Simulation summary

Within r2SCAN+rVV10, CsNaTlSb (space group R3m) is found to have a formation enthalpy of -0.43 eV atom⁻¹.
C6H18Cl4P2Si (space group P2_1/c) was studied in r2SCAN+rVV10, where its m_h at 2° to [100] equals 30 m0.
Within DFT (r2SCAN), Nb3Se4 (space group P6_3/m) is found to have a per-atom electron population of the occupied Nb(4d) states of 4.2, a Nb 4d-band center vs. E_F (occupied states) of -2.63 eV, a per-atom electron population of the occupied Se(4p) states of 4.4 and a Se 4p-band center vs. E_F (occupied states) of -3.90 eV.
silicon disulfide (SiS2) (space group P2_1/c) was studied in r2SCAN+SOC, where its spin splitting of the valence band equals 0.00 meV, its spin-splitting parameter α of the valence band equals 0.00 eV Å, its conduction-band spin splitting equals 0.00 meV and its spin-splitting strength α in the conduction band equals 0.00 eV Å.
Within hybrid DFT (HSE06), YSb3Se6 (space group P2_1/m) is found to have a computed energy gap of 1.02 eV.
Within DFT (r2SCAN), Cs3KHg2H8 (space group P-3m1) is found to have a hole eff. mass (ab plane) of 5.2 m0 and a hole effective mass along [001] of 0.68 m0.
Ca2MgAgN (space group P4/mmm) was studied in DFT (r2SCAN), where its free-carrier plasma frequency equals 3.87 eV, its root mean square (RMS) electron velocity on the Fermi surface equals 5.27 ×10⁵ m/s, its product of electrical resistivity ρ and carrier mean free path λ equals 19.2 ×10⁻¹⁶ Ω m², its lowest plasma frequency ω_p equals 3.21 eV, its maximum Drude plasma frequency equals 4.16 eV and its ρ_0λ along the best axis equals 16.7 ×10⁻¹⁶ Ω m².
YHf2Co3 (space group P4/mmm) was studied in DFT (r2SCAN), where its logarithmic derivative of the magnetic moment with respect to volume equals 1.49 and its hydrostatic bulk modulus equals 125 GPa.
Within DFT (r2SCAN), SrLaMg2Ru (space group P4/mmm) is found to have an average Bader volume per Sr atom of 26.3 Å³, an average Bader volume per La atom of 29.1 Å³, an average Bader volume per Mg atom of 17.8 Å³ and an average Bader volume per Ru atom of 56.3 Å³.
Within DFT (r2SCAN), PtAg8Au2 (space group Immm) is found to have a Re(ε) at 633 nm of -12 and an imaginary part of the dielectric function at 633 nm of 9.5.
Within DFT (r2SCAN), ScAg2Si2 (space group I4/mmm) is found to have a NN Si–Si separation of 2.24 Å, a minimum Ag–Si interatomic distance of 2.56 Å and a minimum Sc–Si interatomic distance of 3.04 Å.
Hf2TiC3 (space group Pnma) was studied in DFT (r2SCAN), where its imaginary part of the interband dielectric function at 0.5 eV equals 30, its imaginary part of the interband dielectric function at 0.75 eV equals 32, its imaginary part of the interband dielectric function at 1 eV equals 25, its imaginary part of the interband dielectric function at 1.25 eV equals 21, its imaginary part of the interband dielectric function at 1.5 eV equals 18 and its imaginary part of the interband dielectric function at 2 eV equals 15.